Sr2Ag (space group C2/m)
functional: PET-OMAD-S (machine-learned potential)
bulk modulus: 17 GPa

titanite-type CaGe₂O₅ (space group C2/c, #15), Co substitutional on Ge (Co_Ge) (6-fold site), 1 in 8
functional: r2SCAN+rVV10
net spin moment of the cell: 5 μB
largest spin moment on one atom: 3.253 μB

AuTi₄SbN₂ (space group P-6m2, #187), neutral N vacancy (V_N), 32-atom cell, from the pure elements
functional: HSE
remark: doubtful: it includes the strain energy of another functional's geometry
formation energy: 3.80 eV

In₃AuTi₄ (space group P4/mmm, #123), Al substitutional on In (Al_In) (site 2 of 2), 1 in 12
functional: r2SCAN+SOC
density of states within about 0.4 eV of the Fermi level: 0.855 states/eV per atom

Pb₂SBr₂ (space group Cmcm, #63), free-standing 2D crystal, 1 layer
functional: HSE
electron affinity: 3.06 eV

Ti4TaMn (space group C2/m), (010) surface, 8.9 Å film
functional: r²SCAN
mean distance to the nearest neighbour: 2.479 Å
distance between the film's outermost nuclei: 6.891 Å
shortest distance between two atoms: 2.375 Å

BiY₄Te₃ (space group I4/mmm, #139), (100)-oriented surface, 12.2 Å film
functional: GGA-PBEsol
density of states within about 0.2 eV of the Fermi level: 0.504 states/eV per atom

Ru₂V₅ (space group C2/m, #12), (100)-oriented surface, 13.9 Å film
functional: optB88-vdW
density of states within about 0.2 eV of the Fermi level: 0.939 states/eV per atom

PdSe2 (space group Pa-3), Co substituting for Pd, 25% Co
functional: r2SCAN+rVV10
density of states within about 0.4 eV of the Fermi level: 0.605 states/eV per atom

Ti4TaW13 (space group Cm), middle pair
functional: HSE
remark: doubtful: it includes the strain energy of another functional's geometry
interaction energy of the pair (negative for attraction): 0.058 eV

Nb3MoRu (space group Cmcm)
functional: GGA-PBEsol
remark: without LO-TO splitting
highest zone-center phonon: 258 cm-1

rhombohedral indium(III) oxide, Li substitutional on In (Li_In), 6.25% Li
functional: vdW-DF-cx
net spin moment of the cell: 2 μB
largest spin moment on one atom: 0.182 μB

InAlCu₈La₂ (space group Immm, #71)
functional: GGA-PBEsol
density of states within about 0.4 eV of the Fermi level: 0.538 states/eV per atom
energy of mixing from LaCu4In and LaCu4Al in the Cmmm structure: 3.645 meV/atom

Ga₇N₃As₄ (space group R3, #146)
functional: r²SCAN
electron effective mass: 0.07 m_e

Co3Pt13 (space group Amm2)
functional: PBEsol+DMFT
largest lasting moment of a d shell in the paramagnet: 1.772 μB
largest instantaneous moment of a d shell: 1.949 μB

Sr₃BaSb₂O (space group I4mm, #107)
functional: TASK
hole mass (harmonic mean over directions): 0.375 m_e

V2CoNi5 (space group I4/mmm)
functional: BEEF-vdW
remark: doubtful: it includes the strain energy of another functional's geometry
formation energy: -0.15 eV/atom

Ni₂Cu₄Sc₂Ge (space group C2/m, #12)
functional: GGA-PBEsol
volume: 13.7 Å³/atom

Co₂Rb₅O₄ (space group P-1, #2), Ir substitutional on Co (Ir_Co) (3-fold site), 1 in 8
functional: GAM
remark: doubtful: it includes the strain energy of another functional's geometry
substitution energy: 1.28 eV

lithium hexafluorostannate (space group P4₂/mnm, #136), (001)-oriented surface, 13.8 Å film
functional: GGA-PBEsol
electron affinity: 3.43 eV

TiZr₂C₃ (space group I4/mmm, #139), vanadium substitutional on Ti, 1 in 5
functional: HSE
substitution energy: 1.32 eV

TiHfAsP (space group P-3m1, #164)
functional: HSE
remark: doubtful: it includes the strain energy of another functional's geometry
formation energy: -1.29 eV/atom

In₄MnCaSe₈ (space group R3m, #160), Ga substitutional on In (Ga_In) (6-fold site), 1 in 8
functional: r²SCAN
substitution energy: 0.52 eV

orthorhombic perovskite barium metaplumbate
functional: HSE
theoretical widest gap near the Fermi level: 0.549 eV
theoretical gap between filled and empty levels: 0.549 eV